formula & system & theory & remark & result \\
\hline
SiH2(NHtBu)2 adsorbed on α-cristobalite SiO2(101) with 4.9 F per nm² & adsorbed as the whole molecule, 0.61 per square nanometre & r2SCAN+rVV10 & - & net Bader charge of the adsorbate 0.05 e; adsorption-induced vacuum level shift -0.35 eV \\
SiH$_{2}$Cl$_{2}$/a-Al$_{2}$O$_{3}$, clean amorphous surface & adsorbed as the whole molecule, 0.90 per square nanometre & r2SCAN+rVV10 & one small patch, and a learned potential made the glass; at best metastable, as a reacted form is lower in r2SCAN+rVV10 & net Bader charge of the adsorbate 0.00 e; adsorption-induced vacuum level shift -0.44 eV \\
acetylacetone (enol) adsorbed on bare Si(111), with adatoms and rest atoms (2×2) & adsorbed as the whole molecule, 0.65 per square nanometre & r2SCAN+rVV10 & at best metastable, as a reacted form is lower in r2SCAN+rVV10; some Bader basins are ill defined & net Bader charge of the adsorbate -1.37 e \\
CH$_{2}$CHC_ads on rhodium (100) & - & rev-vdW-DF2 & - & net Bader charge of the adsorbate -0.38 e; Δφ on adsorption at 1.16 nm² per adsorbate -0.40 eV; wavenumber of the stiffest harmonic adsorbate mode 3107 cm⁻¹ \\
SiHI2 adsorbed on Si-terminated C54-TiSi2(111) precovered with 3.9 (Cp) per nm² & surface cell area 1.82 nm² & rev-vdW-DF2 & the layer rearranges into a higher form than its reference, and a lower one may exist; an adsorbed state may be short-lived; the layer has a lower arrangement that the search missed & net Bader charge of the adsorbate -0.25 e; ΔWF on adsorption 0.19 eV; wavenumber of the stiffest harmonic adsorbate mode 2099 cm⁻¹ \\
Ni(dmap)2 adsorbed on Ni/Si-terminated NiSi(111) & dmap: 1-dimethylamino-2-propoxide & rev-vdW-DF2 & some starts fell apart, so it may be short-lived & net Bader charge of the adsorbate -1.61 e; Δφ on adsorption at 1.54 nm² per adsorbate -1.28 eV \\
CH$_{2}$C(O)CHC(CH)O on Al/Ru-terminated RuAl(110) & - & rev-vdW-DF2 & - & net Bader charge of the adsorbate -1.99 e; Δφ on adsorption at 1.01 nm² per adsorbate -0.15 eV; wavenumber of the stiffest harmonic adsorbate mode 3107 cm⁻¹ \\
Ni(CH2CHCH2)Cp adsorbed on Al/Ni-terminated NiAl(110) precovered with 4.3 C2H5 per nm² & surface cell area 0.94 nm² & rev-vdW-DF2 & - & net Bader charge of the adsorbate 0.01 e; ΔWF on adsorption -0.66 eV; wavenumber of the stiffest harmonic adsorbate mode 3146 cm⁻¹ \\